crystal & space group & system & theory & remark & result & experiment \\
\hline
As$_2$La$_3$S & Immm, #71 & - & LDA & doubtful: it includes the strain energy of another functional's geometry & E$_{form}$ -1.8 eV per atom & - \\
Pd & Fm-3m & +0.75% biaxial strain in the (111) plane & r2SCAN & - & electrical resistivity at 300 K 10 μΩ cm & unstrained Pd (fcc, Fm-3m): resistivity 10.5 μΩ cm (273 K, conductivity) \\
Ti4SiC2Sb & P-6m2 & - & r2SCAN & - & basal-plane ρ$_e$-ph at 300 K 17.62 μΩ cm; phonon-limited resistivity along the c axis at 300 K 35.39 μΩ cm; λ 0.428; electron mean free path at 300 K 5.582 nm & - \\
BaRh2GaAs & I4mm & +0.5% biaxial strain in the (100) plane & r2SCAN & - & lowest zone-center optical phonon frequency (negative if imaginary) 86.74 cm⁻¹ & - \\